{"formula": "amorphous InGaZnO4 generated with a cooling rate of 270 K/ps", "case": "Ga atom (with a share of the trapped electrons; neighbours O at 1.89, 1.90 and 1.91 Å; nearest metal Ga at 2.37 Å; 2.28 Å from the defect) at interstitial H (charge -1; as a hydroxyl; nearest metals Ga at 2.3 Å, Ga at 2.6 Å, In at 2.9 Å, Ga at 2.9 Å and Zn at 3.0 Å)", "xc": "HSE06 on r²SCAN geometries", "remark": "such values missed their lab check; a learned potential made the glass; metals trap two of the electrons, and in HSE06 such forms are almost never as stable as charge +1; includes a lasting rearrangement of the glass", "C_Q (e²qQ/h) of ⁷¹Ga [MHz]": -18.8, "quadrupole asymmetry parameter η": 0.30}